We ran PBEsol on the (11-20) surface of RuCo3 (P-6m2) (6.4 Å film) and found that its net moment is 1.3 μB per atom.

We ran HSE06 on the (100) surface of FePtCu (Imm2) (6.7 Å film) and found that its net moment is 1.3 μB per atom.

We ran r²SCAN on a (110)-oriented slab of Co2Pt (about 7 Å thick ({100} on the underlying cubic axes), with Ni for the outermost Co) and found that its net moment is 1.0 μB per atom.

We ran r²SCAN on the Fe3CoNi (11-20) surface (R3m, rhombohedral) (6.1 Å film) (remark: not the ground state) and found that its net moment is 2.3 μB per atom.

We ran vdW-DF-C09 on V3CrSe8 (R-3m) and found that its net moment is 0.4 μB per atom.

When the (10-10) surface of Fe2PtNi (R-3m) (6.0 Å film) is calculated with HSE06, the net moment is 1.9 μB per atom.

When NpOS (P4/nmm) is calculated with PBEsol, the net moment is 1.0 μB per atom.

We ran HSE06 on the Co2PdAl3 (110) surface (P4/mmm, tetragonal) (7.9 Å film) and found that its net moment is 0.4 μB per atom.

We ran vdW-DF-C09 on the MnAu4Ag (101) surface (P4/mmm, tetragonal) (12.5 Å film) (remark: not the ground state) and found that its net moment is 0.7 μB per atom.

When Mg3MnO4 (I4/mmm, tetragonal) is calculated with r²SCAN (remark: not the ground state), the net moment is 0.6 μB per atom.

We ran r²SCAN on a (110) film of Fe2Ge (about 11 Å thick, with Co for the outermost Fe) and found that its net moment is 1.5 μB per atom.

When a (100)-oriented slab of CaCo4As2 (about 14 Å thick (on the ordered crystal's own axes), with Sb for the outermost As) is calculated with HSE06, the net moment is 0.9 μB per atom.

We ran PBEsol on Fe5Ga3 (Cmmm, orthorhombic) and found that its net moment is 1.2 μB per atom.

When SrPbZnReO6 (I-4, tetragonal) is calculated with r²SCAN, the net moment is 0.1 μB per atom.

When a (110)-oriented slab of Ta3Pt4 (about 7 Å thick, with Mo for the outermost Ta) is calculated with PBEsol, the net moment is 0.1 μB per atom.

We ran PBEsol on GdPt2In (P6_3/mmc, hexagonal) and found that its net moment is 1.8 μB per atom.

When PuCu2Si2 (I4/mmm, tetragonal) is calculated with HSE06 (remark: not the ground state), the net moment is 1.0 μB per atom.

When the RhNiCu2 (11-20) surface (R-3m, rhombohedral) (5.1 Å film) is calculated with HSE06, the net moment is 0.5 μB per atom.

When the PtNi6Zn2 (100) surface (C2/m, monoclinic) (3.8 Å film) is calculated with vdW-DF, the net moment is 0.4 μB per atom.

We ran r²SCAN on a (0001)-oriented slab of RuIr2Co2 (about 10 Å thick (on the ordered crystal's own axes), with Rh for the outermost Ir) and found that its net moment is 1.3 μB per atom.

We ran PBEsol on Ti4CrWGa4 (P4/m, tetragonal) and found that its net moment is 0.2 μB per atom.

When the Co2PtNi8 (100) surface (C2/m, monoclinic) (18.4 Å film) is calculated with HSE06, the net moment is 1.0 μB per atom.

We ran r²SCAN on a (100)-oriented slab of Rh2AgSn2 (about 11 Å thick (on the ordered crystal's own axes), with Co for the outermost Rh) and found that its net moment is 0.2 μB per atom.

We ran HSEsol on a (100)-oriented slab of BaRuIrAs2 (about 8 Å thick, with Co for the outermost Ru) and found that its net moment is 0.1 μB per atom.